According to RPBE//rev-vdW-DF2, surface-mediated loss of the CH3CH(CH2)O ligand, Ti(CH3CH(CH2)O)* → Ti* + CH3CH(CH2)O*, on Si/Ti-terminated Ti5Si3(0001) (remark: this method puts whole depositions too far uphill; the program warned about an electronic state) has a reaction energy for separately adsorbed reactants and products of 0.53 eV.
At the r2SCAN+rVV10 level, Zn on Mo's site in 2H-MoTe2 (space group P63/mmc) shows a distance between Zn and its nearest neighbor Te in the +2 charge state of 2.72 Å, a Δr(Zn) from the lattice site, q = +2 of 0.18 Å, a distance between Zn and its nearest neighbor Te in the -2 charge state of 2.66 Å and a Δr(Zn) from the lattice site, q = -2 of 0.97 Å.
At the binary-encounter-Bethe (BEB) theory on G0W0 levels//ωB97X-D3(BJ) level, gaseous HfCpF2 (name: (cyclopentadienyl)difluorohafnium) (remark: not checked against measurements) shows a total electron-impact ionization cross section Q_ion(8 eV) of 0.246 Å², a total electron-impact ionization cross section Q_ion(10 eV) of 0.680 Å², a total electron-impact ionization cross section Q_ion(12 eV) of 1.55 Å², a total electron-impact ionization cross section Q_ion(15 eV) of 2.97 Å², a total electron-impact ionization cross section Q_ion(20 eV) of 6.57 Å² and a total electron-impact ionization cross section Q_ion(30 eV) of 11.9 Å².
According to r2SCAN+rVV10, a top Hf atom (originally bonded to 6 F) carrying 2 hfac (the surface has 2 F fewer) on (-111) HfF4 (1.78 nm² slab cell) has a QTAIM charge of the Hf atom of 2.89 e, a Q_Bader(ligands, total) of -1.32 e, an outward relaxation of the Hf atom of 0.08 Å, a shortest Hf-surface bond distance, d_min of 2.13 Å and a number of bonds still linking the Hf atom to the surface of 4.
At the r2SCAN meta-GGA level, an O atom (bonded to 3 In at 2.07 to 2.11 Å) in In2O3 in the amorphous phase (defect-free quenched configuration #5) (remark: such values missed their lab check; a learned potential made the glass) shows a ¹⁷O quadrupolar coupling constant C_Q of 6.04 MHz and an electric field gradient asymmetry parameter of 0.24.
At the transition-state theory with Eckart tunneling on PW6B95-D3(BJ)//ωB97X-D3(BJ) level, the gas-phase addition OsO4 + H2S → OsO3(OH)(SH) (remark: not checked against measurements; may be far slower at low pressure) shows a log₁₀ of the rate coefficient in cm³ molecule⁻¹ s⁻¹ at 100 °C in the high-pressure limit of -28.4, a log₁₀ of the rate coefficient in cm³ molecule⁻¹ s⁻¹ at 200 °C in the high-pressure limit of -25.2, a log₁₀ of the rate coefficient in cm³ molecule⁻¹ s⁻¹ at 300 °C in the high-pressure limit of -23.0 and a log₁₀ of the rate coefficient in cm³ molecule⁻¹ s⁻¹ at 400 °C in the high-pressure limit of -21.4.
At the PBEsol on HSE06 geometries level, a Mg–Mg defect pair (Mg_Ga–Mg_Ga) in cubic GaP (charge -1, spin 1/2, about C2v symmetry, nucleus: P with 3 Ga at 2.33 to 2.35 Å and 1 Mg at 2.48 Å, 3.89 Å from the atom with the most spin, mean of 2 alike) (remark: probably depends on the cell's size) shows a N↑ − N↓ in the atom's Voronoi cell of 0.071 electrons.
According to PBEsol ΔSCF on r2SCAN+rVV10 geometries, a W atom (in F5W; bonded to 5 F, and to O of the surface) of the adsorbed product of the step O-H* + WF6 → O-WF5* + HF on hydroxylated β-Ga2O3(010) (5.8 terminal OH/nm², 5.8 bridging OH/nm²) (0.73 nm⁻² coverage) (remark: not checked against measurements; the product may have lower forms; less sure, as electrons probably drifted into a level that the hole pulls down; less sure for a transition metal in a compound) has a ΔEB(W 4f7/2) relative to W bound to 6 F in WF6(g) of -3.35 eV.
According to DD-RSH-CAM, Pt replacing Al in cubic ordered Ga0.75Al0.25P (space group P-43m, #215) (ordered alloy) (remark: a charge may not be stable) has a minimum stable charge state of -3 e.
According to r2SCAN meta-GGA, sulfur on the carbon sublattice at the Si-core 30° Shockley partial dislocation in cubic SiC (space group F-43m, #216) (Burgers vector 1/6⟨112⟩, line along ⟨110⟩, glide plane (111), core structure: glide set, with its core atoms paired along the line, one defect per 12.3 Å of line) (remark: this method missed its lab check in Si) has an Eb to the dislocation (q = +2, Eb > 0 attractive) of 0.81 eV.
At the PBEsol ΔSCF on HSE06 geometries level, an N atom (bonded to 3 Si at 1.71 to 1.79 Å; 4.9 Å from the defect's centre; 0.2 Å into the amorphous Si3N4 from the interface) at interstitial H (charge -1; 0.8 Å into the Si from the interface) in a stack of Si3N4 on Si(001) (remark: atoms' shifts narrowly missed their lab check; one small model of the interface) shows a XPS binding-energy shift of N 1s from the same atom's defect-free value of -0.25 eV, an initial-state N 1s binding energy shift relative to the same atom in the defect-free structure of -0.30 eV and a contribution of final-state screening to the nitrogen 1s XPS shift compared with the same atom without the defect of 0.05 eV.
At the HSE06 hybrid DFT level, a Si dangling bond (backed by two C and one O) with added H near the interface of SiO2 on 3C-SiC(001) (0.7 Å into the 3C-SiC from interface 1) (remark: one site in one model) shows a net spin moment, q = 0 of 0.00 μ_B.
According to HSE06 (partly with r2SCAN force constants) + T-matrix and Boltzmann transport, the O vacancy in m-ZrO2 (orientation-averaged, oxygen site of coordination number 4, charge state +2, defects at 1E20/cm3, phonon scattering by carriers ignored) (remark: the same calculation in r2SCAN missed its lab check on dopants that give free carriers; the defect's scattering is probably a little low; the host's anharmonic force constants fit less well than usual; a lower structure may have been missed; this charge state may not be the stable one) has a drop in κ_lat at T = 300 K of 17 % and a thermal resistivity increment ΔW (300 K) of 20 m K/kW.
At the r2SCAN meta-GGA level, Si self-diffusion along the Σ9 (114)[1-10] symmetric tilt grain boundary in diamond-cubic Si (charge 0) (remark: not checked against measurements) shows an Em of the Si vacancy along [1-10] of 1.27 eV, an Em of the Si vacancy along [22-1] of 1.80 eV, a Si SIA migration energy along [1-10] of 0.41 eV and a Si SIA migration energy along [22-1] of 1.03 eV.
At the HSE06-D3(BJ)//r2SCAN+rVV10 level, the reaction O-B(OEt)2* + H2O → O-B(OH)(OEt)* + EtOH (co-reactant's ligand exchange; following O-H* + B(OEt)3 → O-B(OEt)2* + EtOH; the grafted B is bonded to one O of the surface) on (101) surface of α-cristobalite SiO2 with 4.9 Q³ silanols per nm² (A_cell = 1.63 nm²) (remark: not checked against measurements) shows an energy of adsorption of the unreacted species (exothermic taken as negative) of -0.73 eV, an E(separated products) − E(separated reactants) of 0.26 eV, a reaction energy at the best site found, after byproduct desorption and relative to the separated reactants of 0.10 eV, a ΔE (separated reactants → adsorbed products, before desorption) of -0.59 eV and an energy of desorption of the volatile reaction product of 0.85 eV.
At the r2SCAN+rVV10 level, perovskite (BaTiO3)_8 containing 4 Ba-site Ca and 4 Ti-site Zr (one quasi-random structure, cell and atomic positions fully optimized) (remark: not checked against measurements; the perovskite cell's tilts and polarity may come from its cation order) shows an energy with respect to 0.5 BaTiO3 + 0.5 CaZrO3 in their perovskite phases of 190.7 meV per formula unit.
According to HISS, the N_O defect in a-In-Zn-O (In/Zn = 1/1) (mean of the values at the individual sites) (remark: a learned potential made the glass; not checked against measurements, and a related check on crystals missed; the sites that gave a value needn't be typical) has an energy of reaction of ½N2 with the oxygen vacancy of charge 0 to give a filled site of charge -1 (Fermi level at the bottom of the conduction band, negative if energetically favourable) of 0.42 eV.
At the r2SCAN on HSE06 geometries level, a Hf–H defect pair (Hf_La–H_i) in A-La2O3 (spin-1/2 center with charge -1, near-Cs symmetry) (remark: a lower, rearranged state exists; the cell is far too small for this state) shows an integrated spin density summed over all H sites of 0.00 electrons, an integrated spin density summed over all Hf sites of 0.00 electrons, an integrated spin density summed over all La sites of 0.56 electrons and an integrated spin density summed over all O sites of 0.44 electrons.
According to optB88-vdW//rev-vdW-DF2, Hacac adsorbed on Al-terminated Ni2Al3(10-11) (Hacac: acetylacetone (enol)) (remark: the same calculation in rev-vdW-DF2 missed its lab check on binding energies) has a harmonic Gibbs free energy of adsorption at 10 Pa and 200 °C of -1.45 eV, a harmonic Gibbs free energy of adsorption at 10 Pa and 300 °C of -1.14 eV and a harmonic Gibbs free energy of adsorption at 10 Pa and 400 °C of -0.83 eV.
According to r2SCAN-D4/SMD//B3LYP-D4, the breaking of the Si–O bond of Si(OH)2–O by HF accompanied by HCl in aqueous solution, in the Si(OH)2O(SiH2O)2 ring representing strained SiO2 (with 3 extra water molecules treated explicitly, 1 mol L⁻¹ preassembled etchant, via an associative pathway) (remark: this method missed its lab check; in ωB97M-V/SMD it lies below a neighboring minimum, so is no barrier from that side; the vibrations don't confirm a saddle) has a G(TS2) − G(separated reactants) for H transfer at 25 °C of 41.7 kJ mol⁻¹.
According to binary-encounter-Bethe (BEB) theory on G0W0 levels//ωB97X-D3(BJ), gaseous PtOF2 (name: difluorooxoplatinum) (remark: not checked against measurements) has a peak electron-impact total ionization cross section (TICS) of 9.29 Å² and an electron energy at the peak of the ionisation cross section of 101 eV.
According to ωB97X-D3(BJ), the reactant complex (RC) for Si(OCH3)3(CH2CH2CH3) + Si(OH)(OSiH3)3 → Si(OH)(OCH3)2(CH2CH2CH3) + Si(OCH3)(OSiH3)3 in the gas phase (singlet; second reactant: a molecular model of a lone silanol; surface modeled: silica) has a ΔS(298 K, 1 bar) relative to separated reactants of -221.7 J/(mol K) and a q_Hirshfeld (first reactant fragment) of 0.18 e.
At the PBE0-D3(BJ)//ωB97X-D3(BJ) level, the gas-phase dissociative ionization e⁻ + ScH(OiPr)2 → Sc(OiPr)2⁺ + H + 2 e⁻ (remark: not checked against measurements) shows an Eth (thermochemical, 0 K) of 8.43 eV.
At the harmonic transition-state theory on r2SCAN+rVV10//rev-vdW-DF2 level, the reaction W(cyclo[CCHCHCHCHCH])* → W* + cyclo[CCHCHCHCHCH]* on Si-terminated tetragonal WSi2(112) precovered with 14.5 Si per nm² (slab cell with a surface area of 1.24 nm²) (remark: the same calculation in rev-vdW-DF2 missed its lab check on clean surfaces' barriers; an adsorbed state may be short-lived; the surface itself rearranges; the layer rearranges into a lower form than its reference; the search may have missed a lower arrangement of the layer) shows a 300 °C reverse rate constant per site at unit coverages, log10(k/s⁻¹) of 3.5.